Computed values

With DFT (r2SCAN), we obtain for a Si dangling bond (backed by three Si, a centre of the Pb family) near the interface of Si(110) surface covered with SiO$_{2}$ (0.9 Å into the Si from interface 1, total charge 0, reaction: Si• + HCl → Si-Cl + H) (remark: one path at one site in one model; the released atom ends up bonded, not free; only H's modes are counted; not checked against measurements) a forward-barrier shift from zero-point motion with hydrogen of -0.146 eV, a zero-point energy correction to the forward activation energy, with deuterium of -0.103 eV, a zero-point energy correction to the reverse barrier for hydrogen of -0.145 eV, a ΔE$_{ZPE}$,rev (D) of -0.103 eV, a change in reaction energy due to zero-point energy, for hydrogen of -0.001 eV and a ZPE correction to ΔE$_{rxn}$ with D in place of H of -0.001 eV.
With DFT (r2SCAN), we obtain for a Si3≡C• dangling bond near the SiO$_{2}$/4H-SiC polar-face interfaces, model 2 (0.8 Å into the 4H-SiC from interface 2, the C face, (000-1), of 4H-SiC against SiO2, total charge 0, reaction: C• + H2 → C-H + H) (remark: one path at one site in one model; only H's modes are counted; the same calculation in HSE06 missed its lab check) a forward-barrier shift from zero-point motion with hydrogen of -0.088 eV, a zero-point energy correction to the forward activation energy, with deuterium of -0.062 eV, a zero-point energy correction to the reverse barrier for hydrogen of -0.069 eV, a ΔE$_{ZPE}$,rev (D) of -0.049 eV, a change in reaction energy due to zero-point energy, for hydrogen of -0.018 eV and a ZPE correction to ΔE$_{rxn}$ with D in place of H of -0.013 eV.
Calculations on a Si DB (SiO2≡Si•) near the SiO$_{2}$/strained Si$_{0.75}$Ge$_{0.25}$(110) interface (Si$_{0.75}$Ge$_{0.25}$ lattice-matched to Si) (1.4 Å into the amorphous SiO2 from interface 1, total charge 0, reaction: Si-H → bare Si + H in a nearby bond) with DFT (r2SCAN) (remark: one path at one site in one model; the bonds that change differ from those named; a lower spin state wasn't relaxed; only H's modes are counted, with one too many at the saddle; the same calculation in HSE06 missed its lab check) yield a forward-barrier shift from zero-point motion with hydrogen of -0.069 eV, a zero-point energy correction to the forward activation energy, with deuterium of -0.049 eV, a zero-point energy correction to the reverse barrier for hydrogen of -0.056 eV, a ΔE$_{ZPE}$,rev (D) of -0.040 eV, a change in reaction energy due to zero-point energy, for hydrogen of -0.013 eV and a ZPE correction to ΔE$_{rxn}$ with D in place of H of -0.010 eV.
With DFT (r2SCAN), we obtain for O-vacancy defect near the interface of an amorphous SiO$_{2}$ film on amorphous InGaZnO$_{4}$ (model #2) (2.1 Å into the amorphous InGaZnO4 from interface 2, total charge +2, reaction: H in the O vacancy + H on a nearby anion → the vacancy + H2) (remark: one path at one site in one model; only H's modes are counted; not checked against measurements) a forward-barrier shift from zero-point motion with hydrogen of -0.089 eV, a zero-point energy correction to the forward activation energy, with deuterium of -0.063 eV, a zero-point energy correction to the reverse barrier for hydrogen of -0.026 eV, a ΔE$_{ZPE}$,rev (D) of -0.018 eV, a change in reaction energy due to zero-point energy, for hydrogen of -0.063 eV and a ZPE correction to ΔE$_{rxn}$ with D in place of H of -0.044 eV.
With DFT (r2SCAN), we obtain for O vacancy in the vicinity of the a-InGa$_{3}$Zn$_{2}$O$_{8}$/a-HfO$_{2}$ interface (1.7 Å into the amorphous InGa3Zn2O8 from interface 2, total charge +2, reaction: H in the O vacancy + H on a nearby anion → the vacancy + H2) (remark: one path at one site in one model; only H's modes are counted; not checked against measurements) a forward-barrier shift from zero-point motion with hydrogen of -0.142 eV, a zero-point energy correction to the forward activation energy, with deuterium of -0.100 eV, a zero-point energy correction to the reverse barrier for hydrogen of -0.065 eV, a ΔE$_{ZPE}$,rev (D) of -0.046 eV, a change in reaction energy due to zero-point energy, for hydrogen of -0.077 eV and a ZPE correction to ΔE$_{rxn}$ with D in place of H of -0.054 eV.